Q: What does DFT (r2SCAN) give for C$_{2}$Ge$_{2}$Si$_{3}$Sn in Amm2, #38?
A: The atomic volume is 16 Å³ per atom.